First-principles data

1. the gas-phase reaction Cr(acac)3 + H2O → Cr(OH)(acac)2 + Hacac, acac: acetylacetonato: ωB97M(2)//PBE0-D3(BJ) (remark: not checked against measurements) reaction enthalpy at 298 K 134.7 kJ/mol